Compound & Symmetry & System & Method & Remark & E_form [eV] \\
\hline
Zr3Ir2RhAl3 & P31m & neutral Al-on-Ir antisite, 27-atom cell, from the pure elements & HSE06 & doubtful: it includes the strain energy of another functional's geometry & 1.38 \\
Pb3SnTe4 & No. 65 & neutral Va_Pb (site 2 of 2), 32-atom supercell, elemental reference states & r2SCAN & - & 1.67 \\
Cs2RbInI4 & No. 10 & neutral Cs_Rb, 32-atom supercell, elemental reference states & r2SCAN & - & -0.04 \\
Y3VPd12 & No. 123 & neutral Y_Pd (site 2 of 5), 32-atom supercell, elemental reference states & r2SCAN & - & -0.49 \\
YAuSi & No. 186 & neutral Va_Si, 24-atom supercell, elemental reference states & PET-OMat-S (machine-learned potential) & - & 1.70 \\
NaMg2AlS4 & No. 121 & neutral Mg_Na, 64-atom supercell, elemental reference states & PET-OMat-S (machine-learned potential) & - & 0.11 \\
ZrTiCu2Si4 & P4mm & neutral Zr vacancy, 32-atom cell, from the pure elements & LDA & doubtful: it includes the strain energy of another functional's geometry & 4.89 \\
Hf2CoNi3Si4 & No. 115 & neutral Ni_Hf, 40-atom supercell, elemental reference states & PET-OMat-S (machine-learned potential) & - & 3.11 \\